According to r2SCAN, MnSbTi (space group P4/nmm, #129) has a volume of 17.2 Å³ per atom. At the PBEsol level, BiFeSbSc3Ti3 (space group P-6, #174) shows a volume of 19.7 Å³ per atom. At the PBEsol level, Si6TaV2 (space group C222, #21) (at 7.5 GPa) shows a volume of 12.7 Å³ per atom. According to r2SCAN, Au2Ag6Bi (space group Immm) (at 1.5 GPa) has a volume of 18.5 Å³ per atom. According to AM05, Hf2PtNiSi4 (space group Pm) (-0.75% biaxial strain in the (001) plane) has a volume of 14.4 Å³ per atom. According to SevenNet-0 (machine-learned potential), strontium orthostannate (space group P21/c, #14) (+0.8% uniaxial strain along [010]) has a volume of 17.2 Å³ per atom. According to PBEsol, Fe2Ge2U (space group I4/mmm, #139) (+1% uniaxial strain along [001]) has a volume of 15.1 Å³ per atom. According to SevenNet-l3i5 (machine-learned potential), CaRhAs (space group P42/mmc) has a volume of 26.8 Å³ per atom. According to rev-vdW-DF2, TaW3S4Te4 (space group Pm) has a volume of 22.2 Å³ per atom. According to PBEsol, Co5NiPd4 (space group P3m1, #156) (-1% uniaxial strain along [1-100]) has a volume of 12.2 Å³ per atom. At the LDA level, bromoform (CHBr3) (space group P63, #173) shows a volume of 21.3 Å³ per atom. At the HSE03 level, BiGeS2ScY3 (space group Pm, #6) shows a volume of 23.9 Å³ per atom. At the r2SCAN level, Hg2LiS4Tl (space group I-42m, #121) shows a volume of 25.1 Å³ per atom. At the PBEsol level, Al4As4SZn (space group R3m, #160) (-1.2% biaxial strain in the (0001) plane) shows a volume of 21.8 Å³ per atom. At the MEAM (force field) level, FeMn (space group P-6m2, #187) (P-6m2 order with 64% unlike pairs) shows a volume of 12.3 Å³ per atom. At the PBEsol level, NbCo3 (space group R-3m) shows a volume of 11.6 Å³ per atom.